Calculated properties

PBEsol on HSE06 geometries run on h-BN (P63/mmc), vacancy of B, at the measured lattice, charge -1, spin 1, about D3h symmetry, nucleus: B with 3 N at 1.43 to 1.45 Å, 3.81 Å from the atom with the most spin, mean of 3 alike finished: isotropic ¹¹B hyperfine coupling a = -0.60 MHz, axial ¹¹B hyperfine coupling b (A∥ = a + 2b) = 0.29 MHz, quadrupole coupling eQVzz/h of ¹¹B = 3.42 MHz, net spin on the atom (in its Voronoi cell) = -0.002 electrons